Ti2O3 (C2/c), u: 10.0, double counting: following, bands: r2scan, kelvin: 600, wavelength: 633; r²SCAN+DMFT at 600 K with U = 10 eV and no U on the anions (remark: as a metal, which may be false); paramagnetic gap from the DMFT optics calculation: 0.0 eV; DMFT-calculated reflectivity R at λ = 633 nm: 10 %; absorption coefficient at a wavelength of 633 nm from dynamical mean-field theory: 13.6 per μm; DMFT optical spectral weight below 0.5 eV relative to band theory: 100 %; solar absorptivity of the planar metal surface from dynamical mean-field theory: 62 %; DMFT luminous transmittance of a 10 nm thick metallic film: 83 % [measured: Ti2O3 (R-3c): band gap 0.1 eV]
Sc4TaN5 (C2/m, monoclinic), double counting: following, bands: r2scan, kelvin: 600, wavelength: 633; r²SCAN+DMFT at 600 K with no U on the anions; paramagnetic gap from the DMFT optics calculation: 0.0 eV; DMFT-calculated reflectivity R at λ = 633 nm: 58 %; absorption coefficient at a wavelength of 633 nm from dynamical mean-field theory: 34.0 per μm; DMFT optical spectral weight below 0.5 eV relative to band theory: 101 %; solar absorptivity of the planar metal surface from dynamical mean-field theory: 43 %; visible light transmittance of a 10 nm film (DMFT): 84 %